Within r2SCAN + SOC, C4H6N8O4 in Fdd2, no. 43 is found to have a valence-band spin splitting Δv of 0.00 meV and a conduction band spin-splitting energy of 0.00 meV.
K2PbB2O6 in R-3m, no. 166 was studied in r2SCAN + SOC, where its valence-band spin splitting Δv equals 0.00 meV, its spin-splitting parameter α of the valence band equals 0.00 eV Å, its conduction band spin-splitting energy equals 0.00 meV and its k-linear conduction-band spin-splitting coefficient equals 0.00 eV Å.
Within r2SCAN + SOC, C10H12N2O5 in P21, no. 4 is found to have a valence-band spin splitting Δv of 0.00 meV and a conduction band spin-splitting energy of 0.00 meV.
C9H11NO5 in P21, no. 4 was studied in r2SCAN + SOC, where its valence-band spin splitting Δv equals 0.00 meV and its conduction band spin-splitting energy equals 0.00 meV.
AuRb4I2Cl in P2/m, no. 10 was studied in r2SCAN + SOC, where its valence-band spin splitting Δv equals 0.00 meV, its spin-splitting parameter α of the valence band equals 0.00 eV Å, its conduction band spin-splitting energy equals 0.00 meV and its k-linear conduction-band spin-splitting coefficient equals 0.00 eV Å.
Na2PoO6H4 in C2/c, no. 15 was studied in r2SCAN + SOC, where its valence-band spin splitting Δv equals 0.00 meV, its spin-splitting parameter α of the valence band equals 0.00 eV Å, its conduction band spin-splitting energy equals 0.00 meV and its k-linear conduction-band spin-splitting coefficient equals 0.00 eV Å.
Cs3HClF in P21/m was studied in r2SCAN + SOC, where its valence-band spin splitting Δv equals 0.00 meV, its spin-splitting parameter α of the valence band equals 0.00 eV Å, its conduction band spin-splitting energy equals 0.00 meV and its k-linear conduction-band spin-splitting coefficient equals 0.00 eV Å.
ZnAgKSe2 in Cmme, no. 67 was studied in r2SCAN + SOC, where its valence-band spin splitting Δv equals 0.00 meV, its spin-splitting parameter α of the valence band equals 0.00 eV Å, its conduction band spin-splitting energy equals 0.00 meV and its k-linear conduction-band spin-splitting coefficient equals 0.00 eV Å.
Hg2AsCl2 in C2/m, no. 12 was studied in r2SCAN + SOC, where its valence-band spin splitting Δv equals 0.00 meV, its spin-splitting parameter α of the valence band equals 0.00 eV Å, its conduction band spin-splitting energy equals 0.00 meV and its k-linear conduction-band spin-splitting coefficient equals 0.00 eV Å.
Tl2K2Se2S in C2/m, no. 12 was studied in r2SCAN + SOC, where its valence-band spin splitting Δv equals 0.00 meV, its spin-splitting parameter α of the valence band equals 0.00 eV Å, its conduction band spin-splitting energy equals 0.00 meV and its k-linear conduction-band spin-splitting coefficient equals 0.00 eV Å.
Within r2SCAN + SOC, PtSrSeO6 in P312, no. 149 is found to have a valence-band spin splitting Δv of 290 meV and a conduction band spin-splitting energy of 230 meV.
Within r2SCAN + SOC, InAsSe3 in Cmc21 is found to have a valence-band spin splitting Δv of 91 meV and a conduction band spin-splitting energy of 82 meV.
CsAlSe2 in C2/c was studied in r2SCAN + SOC, where its valence-band spin splitting Δv equals 0.00 meV, its spin-splitting parameter α of the valence band equals 0.00 eV Å, its conduction band spin-splitting energy equals 0.00 meV and its k-linear conduction-band spin-splitting coefficient equals 0.00 eV Å.
Within r2SCAN + SOC, KMgPO4·6H2O in Pmn21 is found to have a valence-band spin splitting Δv of 2 meV and a conduction band spin-splitting energy of 0.00 meV.
RuAs4 in P21/c, no. 14 was studied in r2SCAN + SOC, where its valence-band spin splitting Δv equals 0.00 meV, its spin-splitting parameter α of the valence band equals 0.00 eV Å, its conduction band spin-splitting energy equals 0.00 meV and its k-linear conduction-band spin-splitting coefficient equals 0.00 eV Å.
CsAg3Se2 in C2/m was studied in r2SCAN + SOC, where its valence-band spin splitting Δv equals 0.00 meV, its spin-splitting parameter α of the valence band equals 0.00 eV Å, its conduction band spin-splitting energy equals 0.00 meV and its k-linear conduction-band spin-splitting coefficient equals 0.00 eV Å.